Computed values

Task: estimate the r²SCAN+rVV10 result for the reaction NH2* → NH* + H* (decomposition of an adsorbed fragment; the group's H moves to a surface C atom that is bonded to its site) at the two atoms of one dimer (C-NH2 and bare C) on otherwise H-covered diamond(001)-2×1 (1.01 nm² cell).
Answer: R(H-C) in the transition-state geometry, new bond 1.42 angstrom, TS bond length of the N–H bond that is cleaved 1.32 angstrom and lower bound on the imaginary mode frequency at the first-order saddle point 2119 cm⁻¹